First-principles data

When the reaction [C7H17NO2Si]H* + Hf(NMe2)4 → [C7H17NO2Si]Hf(NMe2)3* + HNMe2 (Hf(NMe2)4 = tetrakis(dimethylamido)hafnium) at a full inhibitor layer of (3-aminopropyl)triethoxysilane (bound by APTES + H* → SiC7H18NO2* + C2H6O; 1.7 per nm²), less one molecule per cell, on amorphous HfO2 with 6.7 OH per nm² (1.19 nm² cell, gas at 10 Pa) is calculated with transition-state theory on ωB97M-V//r2SCAN+rVV10 (remark: not checked against measurements; one patch of a glass that a learned potential made; the reference layer relaxed to a lower form; with estimated vibrations), the log10 of the net turnover frequency in s⁻¹ at 150 °C, neglecting competing reactions is -9.0, the log10 of the net turnover frequency in s⁻¹ at 250 °C, neglecting competing reactions is -7.9 and the log10 of the net turnover frequency in s⁻¹ at 350 °C, neglecting competing reactions is -7.5.
When the reaction [C4H7O2]* + HfCp(NMe2)3 → NMe2* + [C4H7O2]Hf(C5H5)(NMe2)2* (HfCp(NMe2)3 = (cyclopentadienyl)tris(dimethylamido)hafnium) at a full inhibitor layer of butanoic acid (bound by nPrCOOH → C4H7O2* + ½ H2; 6.1 per nm²) on bare (111) face of copper (1.48 nm² periodic slab, gas held at 10 Pa) is calculated with transition-state theory on rev-vdW-DF2//r2SCAN+rVV10 (remark: not checked against measurements; a surface atom is drawn up, over an unknown barrier; from a constrained structure, not a true saddle; with estimated vibrations), the log10(k/s⁻¹) from the adsorbed state at 250 °C is -43.7.
When the reaction HfI4 → HfI3* + I* at a full inhibitor layer of butanethiol (bound by BuSH → C4H9S* + ½ H2; 6.1 per nm²), less one molecule per cell, on bare (110) face of tungsten (simulation cell cross-section 1.48 nm²) is calculated with optB88-vdW//r2SCAN+rVV10 (remark: not checked against measurements; the inhibitors move aside, over an unknown barrier; the reference layer relaxed to a lower form), the reaction energy with the products still adsorbed, referenced to the separated reactants is 0.65 eV.
We ran transition-state theory on r2SCAN+rVV10 on the reaction GaMe3 → GaMe2* + Me* (GaMe3 = trimethylgallium) at a full inhibitor layer of butanethiol (bound by BuSH → C4H9S* + ½ H2; 5.6 per nm²), less one molecule per cell, on TiN(100) (clean surface) (1.78 nm² periodic slab, gas held at 10 Pa) (remark: not checked against measurements; from a constrained structure, not a true saddle; the inhibitors move aside, over an unknown barrier; the reference layer relaxed to a lower form; with estimated vibrations) and found that its log10 of the prefactor of the reaction from the adsorbed state in s⁻¹ at 250 °C is 10.6 and its log10(k/s⁻¹) from the adsorbed state at 250 °C is 1.4.